First-principles data

Formula & Case & Theory & Remark & Result \\
\hline
gas-phase reaction AlH3(NEtMe2) + HF → AlH2F(NEtMe2) + H2 & - & CCSD(T)//PBE0-D3(BJ) & not checked against measurements; the reactants first form a complex; the barrier from the reactants' complex may be much higher & enthalpy of activation at 298 K (one step, relative to separated reactants) 4.9 kJ mol⁻¹ \\
gas-phase reaction Si(nPr)Cl3 + HF → Si(nPr)FCl2 + HCl & - & r2SCAN-D4//PBE0-D3(BJ) & not checked against measurements; the barrier from the reactants' complex may be much higher & enthalpy of activation at 298 K (one step, relative to separated reactants) 100.7 kJ mol⁻¹ \\
gas-phase reaction Si(OCH3)3(CH2CH2CH3) + cyclo[OSiH2OSiH2] → Si(OCH3)2(CH2CH2CH3)(OSiH2OSiH2OCH3) & second reactant: a molecular model of a siloxane ring of two Si; surface modeled: silica & PW6B95-D3(BJ)//ωB97X-D3(BJ) & not checked against measurements & enthalpy barrier at 298 K with respect to the free reactants on the singlet potential energy surface -12.0 kJ mol⁻¹ \\
gas-phase reaction Nb(NtBu)(NEt2)3 + HF → Nb(NtBu)F(NEt2)2 + HNEt2 & - & PBE0-D3(BJ) & not checked against measurements; the reactants first form a complex; the barrier from the reactants' complex may be much higher & enthalpy of activation at 298 K (one step, relative to separated reactants) -40.1 kJ mol⁻¹; entropy of activation at 298 K and 1 bar (elementary step, from separated reactants) -157 J/(mol K) \\
the gas-phase reaction SiMe2(NMe2)2 + HF → SiMe2F(NMe2) + HNMe2 & - & PBE0-D3(BJ) & not checked against measurements; the barrier from the reactants' complex may be much higher & enthalpy of activation at 298 K (one step, relative to separated reactants) 10.5 kJ mol⁻¹; entropy of activation at 298 K and 1 bar (elementary step, from separated reactants) -155 J/(mol K) \\
gas-phase reaction Bi(OiPr)3 → Bi(OH)(OiPr)2 + propene & - & PBE0-D3(BJ) & not checked against measurements & enthalpy of activation at 298 K (one step) 239.3 kJ mol⁻¹; one-step activation entropy at 298 K and 1 bar 17 J/(mol K) \\
gas-phase reaction Zr(OiPr)4 → ZrH(OiPr)3 + Me2CO & - & ωB97M-V & not checked against measurements; the saddle lies below the separated products & enthalpy of activation at 298 K (one step) 178.8 kJ mol⁻¹; one-step free-energy barrier, ΔG‡, at T = 298 K and p = 1 bar 186 kJ mol⁻¹; one-step free-energy barrier, ΔG‡, at T = 500 K and p = 1 bar 190 kJ mol⁻¹; one-step free-energy barrier, ΔG‡, at T = 700 K and p = 1 bar 193 kJ mol⁻¹; one-step activation entropy at 298 K and 1 bar -25 J/(mol K) \\
gas-phase oxidative addition IrCp + H2 → IrH2Cp & - & ωB97M-V//ωB97X-D3(BJ) & this method missed its lab check on activation energies; a lower saddle may exist; strong spin-orbit coupling is left out & H(TS) − H(separated reactants) at 298 K on the triplet (S = 1) surface -1.5 kJ mol⁻¹ \\
gas-phase reaction MoI4 + SiH4 → MoHI3 + SiH3I & - & CCSD(T)//PBE0-D3(BJ) & not checked against measurements; oxidative addition wasn't searched & enthalpy of activation at 298 K (one step, relative to separated reactants) 86.3 kJ mol⁻¹ \\
gas-phase reaction RuCp(dmpd) + H2 → Ru(dmpd)H + CpH & dmpd: 2,4-dimethylpentadienyl & ωB97M-V//PBE0-D3(BJ) & not checked against measurements; the saddle lies below the separated products; oxidative addition wasn't searched & enthalpy of activation at 298 K (one step, relative to separated reactants) 196.4 kJ mol⁻¹; single-step activation free energy from separated reactants at 298 K and 1 bar 232 kJ mol⁻¹; single-step activation free energy from separated reactants at 500 K and 1 bar 256 kJ mol⁻¹; single-step activation free energy from separated reactants at 700 K and 1 bar 281 kJ mol⁻¹ \\
gas-phase abstraction Ru(chd)(CO)3 + NH2 → Ru(cyclo[CH2CHCHCHCHCH])(CO)3 + NH3 & chd: 1,3-cyclohexadiene & ωB97M-V//ωB97X-D3(BJ) & this method missed its lab check on activation energies & activation enthalpy ΔH‡ at 298 K for the doublet pathway from isolated reactants 16.6 kJ mol⁻¹ \\
the gas-phase reaction Hf(MeCp)2(CH3)2 + cyclo[NHSiH2NHSiH2] → Hf(cyclo[NSiH2NHSiH2])(MeCp)(CH3)2 + MeCpH & second reactant: a molecular model of a silazane ring of two Si; surface modeled: silicon nitride; MeCpH: 1-methylcyclopentadiene & r2SCAN-D4//ωB97X-D3(BJ) & not checked against measurements; a structure keeps a stray imaginary mode & enthalpy barrier at 298 K with respect to the free reactants on the singlet potential energy surface 105.6 kJ mol⁻¹ \\